DFT results

Calculations on a defect pair of a N-on-O substitution and an O vacancy in zircon-type ZrSiO4 (charge state +2, total spin 1/2, point group approx. Cs) with DD-PBE0 on HSE06 geometries yield an integrated spin density summed over all N sites of 0.88 electrons, an integrated spin density summed over all O sites of 0.13 electrons, an integrated spin density summed over all Si sites of 0.01 electrons and an integrated spin density summed over all Zr sites of -0.02 electrons.

Calculations on a defect pair of a N-on-O substitution and a N-on-O substitution in monoclinic zirconium dioxide (charge state -1, total spin 1/2, O sites with CN = 4 (avg. O–Zr 2.21 Å) and CN = 4 (avg. 2.21 Å), point group ≈ Ci) with DD-PBE0 on HSE06 geometries (remark: this charge is never the stable one) yield an integrated spin density summed over all N sites of 0.85 electrons, an integrated spin density summed over all O sites of 0.11 electrons and an integrated spin density summed over all Zr sites of 0.04 electrons.

With HSE06 hybrid DFT, we obtain for a defect pair of a P-on-Si substitution and a P-on-Si substitution in orthorhombic disilicon dinitride oxide (space group Cmc2_1) (charge state -1, total spin 1/2, approximate point group C1) (remark: this charge is never the stable one) an integrated spin density summed over all N sites of 0.12 electrons, an integrated spin density summed over all O sites of 0.14 electrons, an integrated spin density summed over all P sites of 0.68 electrons and an integrated spin density summed over all Si sites of 0.05 electrons.